Calculated properties

According to DFT-HSE06, Ta5Pt (space group Cmmm) (remark: without LO-TO splitting) has a highest phonon wavenumber at q = 0 (without LO–TO splitting) of 185 cm⁻¹.
According to PET-OMAD-S (machine-learned potential), NaBSiS4 (space group I-4) (remark: without LO-TO splitting) has a highest phonon wavenumber at q = 0 (without LO–TO splitting) of 640 cm⁻¹.
According to DFT-r2SCAN, RhCu2In (space group P4/mmm) (uniaxial [001] strain of +1.2%) (remark: without LO-TO splitting) has a highest phonon wavenumber at q = 0 (without LO–TO splitting) of 226 cm⁻¹.
According to DFT-PBEsol, Ti2VSi3 (space group Amm2) (biaxial ε_∥ = +0.8%, (100) plane) (remark: without LO-TO splitting) has a highest phonon wavenumber at q = 0 (without LO–TO splitting) of 408 cm⁻¹.
According to DFT-PBEsol, YCoAl5 (space group P4/mmm) (remark: without LO-TO splitting) has a highest phonon wavenumber at q = 0 (without LO–TO splitting) of 390 cm⁻¹.
According to SG4, TaNb2Au3 (space group P4/mmm) (remark: without LO-TO splitting) has a highest phonon wavenumber at q = 0 (without LO–TO splitting) of 189 cm⁻¹.
At the CHGNet 0.3.0 (machine-learned potential) level, ZrGa2 (space group P6/mmm) (remark: doubtful: it relaxed to a cell whose proportions differ from the given one's by over 8%; without LO-TO splitting) shows a highest phonon wavenumber at q = 0 (without LO–TO splitting) of 171 cm⁻¹.
At the DFT-PBEsol level, MgZn2Se3 (space group P31m) (remark: without LO-TO splitting) shows a highest phonon wavenumber at q = 0 (without LO–TO splitting) of 294 cm⁻¹.
At the optB88-vdW level, Cu3Ge (space group Pm-3m) (remark: without LO-TO splitting) shows a highest phonon wavenumber at q = 0 (without LO–TO splitting) of 201 cm⁻¹.
At the DFT-HSE06 level, HfRuIrSi2 (space group I-4m2) (remark: without LO-TO splitting) shows a highest phonon wavenumber at q = 0 (without LO–TO splitting) of 559 cm⁻¹.
According to DFT-PBEsol, NiRu3 (space group C2/m) (remark: without LO-TO splitting) has a highest phonon wavenumber at q = 0 (without LO–TO splitting) of 234 cm⁻¹.
At the PET-MAD-S 1.6 (machine-learned potential) level, Ti2ZnGa3 (space group R-3m) (remark: without LO-TO splitting) shows a highest phonon wavenumber at q = 0 (without LO–TO splitting) of 348 cm⁻¹.
At the SevenNet-l3i5 (machine-learned potential) level, ZnPb2Sn2Te5 (space group Imm2) (remark: without LO-TO splitting) shows a highest phonon wavenumber at q = 0 (without LO–TO splitting) of 124 cm⁻¹.
At the DFT-r2SCAN level, ordered Sc0.2Ga0.2Al0.6N (space group Imm2) (remark: without LO-TO splitting) shows a highest phonon wavenumber at q = 0 (without LO–TO splitting) of 823 cm⁻¹.
According to PET-OMat-S (machine-learned potential), HfZr2VN4 (space group P2/m) (remark: without LO-TO splitting) has a highest phonon wavenumber at q = 0 (without LO–TO splitting) of 579 cm⁻¹.
At the PET-OMAD-S (machine-learned potential) level, GaAlNP (space group R3m) (remark: without LO-TO splitting) shows a highest phonon wavenumber at q = 0 (without LO–TO splitting) of 671 cm⁻¹.